Simulation summary

GaAl3N4 (space group Pmc21), In substituting for Al (site 1 of 3), 1 in 12 | DFT (LDA) (remark: doubtful: it includes the strain energy of another functional's geometry) | substitution energy: 3.69 eV
gold indium antimonide (Au2In3Sb) (space group R3m), substitutional zinc on the indium site (ZnIn) (site 1 of 3), 1 in 12 | DFT (PBE) (remark: doubtful: it includes the strain energy of another functional's geometry) | substitution energy: 0.16 eV
lanthanum yttrium aluminum oxide (LaYAl2O6) (space group R32), substitutional zirconium on the yttrium site (ZrY), 1 in 4 | RPBE (remark: doubtful: it includes the strain energy of another functional's geometry) | substitution energy: 3.33 eV
Cd3S2Se (space group C2), Bi substituting for Se, 1 in 4 | r2SCAN+D4 (remark: doubtful: it includes the strain energy of another functional's geometry) | substitution energy: 2.66 eV
SnPtS2Se2 (space group Pm), Sb substituting for Sn, 1 in 4 | optB88-vdW (remark: doubtful: it includes the strain energy of another functional's geometry) | substitution energy: 1.02 eV
Ga4TeSe2S (space group P3m1), Bi substituting for Te, 1 in 4 | PBE+D3(BJ) | substitution energy: 1.07 eV
sodium beryllium oxide (Na2Be2O3) (space group P21/c), substitutional mercury on the sodium site (HgNa), 1 in 8 | r2SCAN+rVV10 (remark: doubtful: it includes the strain energy of another functional's geometry) | substitution energy: 4.69 eV
lanthanum aluminum carbide (La3AlC) (space group Pm-3m), substitutional antimony on the aluminum site (SbAl), 1 in 8 | DFT (PBEsol) | substitution energy: -2.27 eV
GaAl3P2Sb2 (space group P-4m2), C substituting for P, 1 in 8 | DFT (PBE) | substitution energy: 2.09 eV
indium antimonide (InSb) (space group Cmcm), substitutional zinc on the indium site (ZnIn) (next to 6 Sb), 1 in 12 | WC (remark: doubtful: it includes the strain energy of another functional's geometry) | substitution energy: 0.70 eV
magnesium zinc oxide (MgZn5O6) (space group P3m1), substitutional silver on the zinc site (AgZn) (site 2 of 5), 1 in 15 | MACE-MPA-0 (machine-learned potential) | substitution energy: 3.24 eV
spinel MgGa2O4 (space group Fd-3m), substitutional indium on the magnesium site (InMg), 1 in 4 | vdW-DF-cx | substitution energy: 4.28 eV